Simulation summary

Task: estimate the DFT (PBEsol) result for Ru7Pt (P-6m2).
Answer: bulk modulus K 337 GPa

Q: What does PET-OMat-S (machine-learned potential) give for Ni1 Ru2 Sc3 (Cmmm)?
A: The bulk modulus K is 128 GPa.

Task: estimate the r2SCAN meta-GGA result for Ge2 Mo1 Sb2 Zr1 (P4mm).
Answer: enthalpy of formation -0.33 eV atom⁻¹

Task: estimate the r²SCAN+D3(BJ)-ATM result for H1 K1 Rb2 Te1 (P4/mmm).
Answer: enthalpy of formation -0.87 eV atom⁻¹

Q: What does r2SCAN meta-GGA give for La1 Li1 Te2 (R-3m)?
A: The enthalpy of formation is -1.62 eV atom⁻¹.

Task: estimate the PET-OMat-S (machine-learned potential) result for Ni1 Sn2 (I4/mcm) (remark: without LO-TO splitting).
Answer: top zone-centre optical mode 160 1/cm

Q: What does DFT (PBEsol) give for NaBaSF (P4/nmm)?
A: The min. optical phonon freq. at Γ (imag. as negative) is 70.92 1/cm, the mean clamped-ion dielectric constant is 3.815, the long-wavelength index of refraction (isotropic average) is 1.953 and the double refraction (n_e − n_o) is -0.079.

Q: What does DFT (PBEsol) give for Nb1 O6 Pb2 Sc1 (P4/mmm)?
A: The enthalpy of formation is -2.35 eV atom⁻¹.

Q: What does r2SCAN meta-GGA give for Cd1 Mg2 Sc6 Zn3 (Cmmm)?
A: The mean atomic volume is 20.5 A^3/atom.

Task: estimate the DFT (PBEsol) result for Al1 Ga2 Sb5 Y2 (R3m).
Answer: mean atomic volume 33.0 A^3/atom

Task: estimate the DFT (PBEsol) result for Ac1 Li2 Na1 P2 (P-3m1) ((0001)-plane biaxial strain: -3%) (remark: doubtful).
Answer: mean clamped-ion dielectric constant 10.95 and long-wavelength index of refraction (isotropic average) 3.308

Q: What does HSE06 hybrid DFT give for Cu2 Hf1 Se3 (C2/m)?
A: The computed bandgap energy is 1.29 eV.

Q: What does PET-MAD-S 1.6+D3(BJ) (machine-learned potential) give for In3Ga2As2Sb3 (R3m)?
A: The bulk modulus K is 51 GPa.

Q: What does optPBE-vdW give for Cd1 Ti8 Zn1 (Cmmm)?
A: The computed bandgap energy is 0.00 eV.

Task: estimate the MACE-MPA-0 (machine-learned potential) result for Ge1 Si3 (Pmmn).
Answer: mean atomic volume 21.1 A^3/atom

Q: What does HSE06 hybrid DFT give for F1 K3 Te1 (Pm-3m)?
A: The computed bandgap energy is 3.29 eV.

Q: What does r²SCAN+D3(BJ)-ATM give for Cs1 I1 O6 Pt1 (P312)?
A: The mean atomic volume is 17.6 A^3/atom.

Q: What does SG4 give for KTlI2 (R3m) (+3% uniaxial strain along [11-20])?
A: The energy relative to the unstrained structure is 1.079 meV atom⁻¹ and the stress along the uniaxial loading direction (positive for tension) is 0.272 GPa.

Q: What does DFT (PBEsol) give for Ba4 Se3 Te1 (R-3m)?
A: The min. optical phonon freq. at Γ (imag. as negative) is 47.15 1/cm, the mean clamped-ion dielectric constant is 5.740, the long-wavelength index of refraction (isotropic average) is 2.396 and the double refraction (n_e − n_o) is -0.009.

Q: What does PET-OMat-S (machine-learned potential) give for Ti4GaC2P (P-6m2)?
A: The elastic stiffness constant C44 is 125.8 GPa, the Voigt-Reuss-Hill Poisson ratio ν_VRH is 0.217, the longitudinal wave speed c_L in a polycrystal is 7.606 km s⁻¹, the transverse sound velocity v_t of the polycrystalline aggregate is 4.573 km s⁻¹ and the Debye temperature from elastic wave velocities is 636.7 K.

Task: estimate the r²SCAN+rVV10+SOC result for Zn4SSe3 (I-42m) (+2% uniaxial strain along [001]).
Answer: computed bandgap energy 1.89 eV

Task: estimate the DFT-LDA result for α-Sr2VO4 (I4/mmm).
Answer: net spin moment 0.11 μB/atom

Task: estimate the DD-RSH-CAM result for Sr2PbO4-type Cd2SnO4 (uniaxially strained by +2.25% along [001]).
Answer: computed minimum direct band gap 3.114 eV

Q: What does PET-MAD-S 1.6 (machine-learned potential) give for Pb2 S2 Sn1 Te1 (P3m1)?
A: The Voigt–Reuss–Hill shear modulus is 23.87 GPa, the E_VRH is 61.64 GPa, the elastic stiffness constant C11 is 77.93 GPa, the elastic stiffness constant C12 is 30.82 GPa, the elastic stiffness constant C13 is 39.04 GPa and the elastic stiffness constant C33 is 69.03 GPa.

Q: What does PET-OMAD-S (machine-learned potential) give for B2 RuSi?
A: The Voigt–Reuss–Hill shear modulus is 113.6 GPa, the E_VRH is 295.8 GPa, the elastic stiffness constant C11 is 455.3 GPa, the elastic stiffness constant C12 is 146.8 GPa, the elastic stiffness constant C44 is 92.35 GPa and the frequency of the highest optical mode at Γ in the computed cell is 313.3 1/cm.

Task: estimate the HSE06 hybrid DFT result for Ba2LaTaSe6 (R-3).
Answer: m_e* 0.39 m_0

Q: What does r²SCAN+rVV10 give for LuNi4Ge (F-43m)?
A: The density of states within about 0.2 eV of the Fermi energy is 0.773 states/eV per atom.

Task: estimate the PET-OMat-S (machine-learned potential) result for Au3Cu (Pm-3m) (+2.4% shear strain between [110] and [001]).
Answer: energy relative to the unstrained structure 0.961 meV atom⁻¹ and τ_shear 0.786 GPa

Q: What does DFT (PBEsol) give for Be4 Se3 Te1 (Amm2)?
A: The static dielectric constant κ is 7.9.

Q: What does DFT (PBEsol) give for Cd1 Cu2 S1 Sn1 Te3 (Cm)?
A: The Voigt–Reuss–Hill shear modulus is 20.74 GPa, the E_VRH is 55.34 GPa, the frequency of the highest optical mode at Γ in the computed cell is 287.4 1/cm, the Cu2CdSnTe4–Cu2CdSnS4 mixing energy (I-42m endmembers as reference) is 16.63 meV atom⁻¹, the Voigt-Reuss-Hill Poisson ratio ν_VRH is 0.334 and the longitudinal wave speed c_L in a polycrystal is 3.744 km s⁻¹.

Task: estimate the HSE06 hybrid DFT result for Ba1 Ge1 Te2 (R-3m).
Answer: computed bandgap energy 1.95 eV

Q: What does r2SCAN meta-GGA give for S1 Ti1 (P-6m2) (remark: without LO-TO splitting)?
A: The top zone-centre optical mode is 377 1/cm.